First-principles data

BaSnO₃ with the perovskite structure, (110) film at -2% biaxial strain, space group Imma, pseudocubic axes a ≤ b
functional: DFT-LDA
remark: not checked against measurements; functionals give different space groups
lattice parameter along the a axis: 4.077 Å
b: 4.077 Å
unit cell parameter c: 4.003 Å
V_f.u.: 66.50 Å^3
average M–X–M angle between connected octahedra: 171.9 °
maximum deviation of the cell angles from 90°: 2.0 °

wurtzite Al₀.₇₅Sc₀.₂₅N with substitutional Mg (4.17% of cations) and substitutional O (4.17% of anions), stress-free, Al₃₄Sc₁₂Mg₂N₄₆O₂ SQS supercell, one configuration, monodomain
functional: DFT (PBEsol)
remark: the same calculation in r2SCAN+rVV10 missed its lab check
piezoelectric charge constant d33: 20.9 pm/V
piezoelectric charge constant d31: -7.7 pm/V
piezoelectric charge constant d15: -3.1 pm/V
film piezoelectric modulus d33,f under substrate clamping, along c: 11.60 pm/V